Computed values

Crystal & System & Theory & Remark & Result \\
\hline
wurtzite aluminum nitride & oxygen–zirconium complex (O_N–Zr_Al), charge 0, spin 1, about Cs symmetry, nucleus: Al with 4 N at 1.84 to 1.90 Å, 3.26 Å from the atom with the most spin, mean of 2 alike & PBEsol on HSE06 geometries & the ground state is unsure; the sign means little, as η is near 1 & quadrupole coupling eQVzz/h of ²⁷Al -2.42 MHz \\
alpha-aluminum oxide & magnesium–yttrium complex (Mg_Al–Y_Al), charge 0, spin 1/2, about C1 symmetry, nucleus: Al with 6 O at 1.85 to 1.98 Å, 1.87 Å from the atom with the most spin & r2SCAN on HSE06 geometries & - & quadrupole coupling eQVzz/h of ²⁷Al -2.04 MHz; net spin on the atom (in its Voronoi cell) -0.005 electrons \\